r2SCAN meta-GGA gives Li$_3$Sc$_5$Rh$_2$Cd$_2$ intermetallic (F-43m, No. 216) (ISPIN = 1) a volumetric mass density of 4.43 g/cm3, a cohesion energy of 3.55 eV per atom and a density of states at the Fermi energy of 0.673 per eV per atom. r²SCAN+U predicts that MgMnO3 (R-3) has a rigidity modulus of 103 GPa and a tensile modulus of 260 GPa.